First-principles data

| crystal | symmetry | system | theory | result |
|---|---|---|---|---|
| MnBeSe2 | P-4m2 | spins up-up-down | GGA-PBEsol | mean NN distance 2.317 Å |
| In3Se | Imm2 | in the In3Te lattice | r²SCAN | mean NN distance 2.856 Å; Se-site bond length averaged over the 10 nearest neighbours 3.507 Å |